Simulation summary

[r2SCAN+U ΔSCF, scaled to measurement] ZrCaBa2H2O4 [P4/mmm] (remark: in a strongly distorted host): estimated energy of Ce³⁺'s lowest 4f-5d absorption = 1.81 eV
[r2SCAN, quasi-harmonic to first order] Co2YSi2 [I4/mmm]: thermal expansion along c at 300 K by r2SCAN = 4.9 10⁻⁶/K
[r2SCAN] CuIn2PS2 [I-4m2]: density = 4.73 g/cm³, energy above competing phases = 16 meV/atom, cohesive energy = 3.53 eV/atom
[r2SCAN] In5TlW12Ta18 [Pmmn]: volume = 19 Å³ per atom
[r2SCAN+rVV10] AlGa3In2As6 [Pc]: density = 5.22 g/cm³, energy above competing phases = 10 meV/atom, cohesive energy = 3.47 eV/atom
[HSE06] SnO5S [Pnma]: calculated least direct gap = 4.44 eV, calculated band gap with spin-orbit coupling = 4.44 eV, density = 4.16 g/cm³, energy above competing phases = 25 meV/atom
[r2SCAN+rVV10] Ru4Ir6Sb11Te9 [P1]: formation energy = -0.4 eV per atom
[r2SCAN] CoB2 (cobalt diboride) [Pnma]: calculated band gap = 0.0 eV